Computed values

- polar orthorhombic Hf₀.₅Zr₀.₅O₂(001) thin film (space group Pca2_1) with rhodium (001) top and bottom electrodes shorted together, tFE = 8 cation layers, ordered alloy, Rh (FCC) strained to match the FE, single domain, abrupt metal/FE interfaces, P = 0 for cubic fluorite: HSE06 band edges on the r2SCAN+rVV10 line-up (remark: this method missed its lab check; the electrode is strained by up to 6.2%; an electrode reconstructed) electron barrier (interface that the polarization points away from) 2.57 eV, electron barrier (interface that the polarization points toward) 3.25 eV, hole barrier (interface that the polarization points away from) 3.20 eV, hole barrier (interface that the polarization points toward) 2.52 eV